First-principles data

orthorhombic Zr₃SiO(100) surface (Cmcm), d_slab = 7.0 Å / HSE12s / density of electronic states g(E) within roughly 0.2 eV on either side of the Fermi level: 0.556 states/eV per atom
monoclinic Sc₆Te₃SeS₂(010) surface (C2/m), d_slab = 11.6 Å / HSE06 hybrid DFT / density of electronic states g(E) within roughly 0.2 eV on either side of the Fermi level: 0.354 states/eV per atom